DFT results

Q: What does r2SCAN+rVV10 give for the reaction SiH2Cl2 → SiH2Cl* + Cl* (dissociative adsorption) on bare p(2×2) reconstruction of Ge(100), dimers buckled (1.28 nm² simulation cell)?
A: The bond distance of the new Si-Ge bond in the product state is 2.37 Å and the bond distance of the new Cl-Ge bond in the product state is 2.22 Å.